DFT results

r2SCAN run on amorphous InGaZnO_x (In/Ga/Zn molar ratio 4/1/1), In atom (with a share of the trapped electrons; neighbours O at 2.04, 2.14, 2.17 and 2.21 Å; nearest metal In at 3.14 Å; 1.96 Å from the defect) at an O vacancy (charge 0; the missing O was bonded to 4 In; nearest metals In at 1.6 Å, In at 2.0 Å, In at 2.2 Å, In at 2.6 Å and Ga at 3.7 Å) (remark: a learned potential made the glass; it may ionize in a larger cell) finished: increase in s-electron count within the atomic sphere relative to the same atom without the defect = 0.06
RPBE-D3//r²SCAN+rVV10 run on NbCl5 adsorbed on bare Ge(100), with buckled dimers (p(2×2)), coverage 0.78 per nm², intact (remark: the same calculation in r2SCAN+rVV10 missed its lab check; partly dissociated, with a bond stretched by over 18%) finished: E_slab+ads − E_slab − E_ads,free = -1.54 eV
HSE06 on r²SCAN geometries run on InGaZnO4 (amorphous, quench rate = 270 K/ps), In atom (bonded to 5 O; 3.52 Å from the defect) at an O vacancy holding one H (charge +1; as H on metal; the missing O was bonded to 2 In and 1 Ga; nearest metals Ga at 1.9 Å, In at 2.1 Å, In at 2.5 Å, Ga at 3.5 Å and In at 3.5 Å) (remark: such values missed their lab check, which had only other elements; a learned potential made the glass; the sign means little, as η is near 1) finished: C_Q (e²qQ/h) of ¹¹⁵In = 189 MHz
PBE0-D3(BJ)//ωB97X-D3(BJ) run on gas-phase dissociation MoO2Cl(OMe) → MoO2Cl + OCH3 (remark: not checked against measurements) finished: bond strength (BDE, 0 K) = 4.05 eV